Crystal  Symmetry  Theory  Remark  Energy of mixing from KBaBO3 and KBaGaO3 in the C2/m structure [meV/atom]
K₂Ba₂GaBO₆  Cm, no. 8  PBEsol+D3(BJ)  doubtful: it includes the strain energy of another functional's geometry  34.91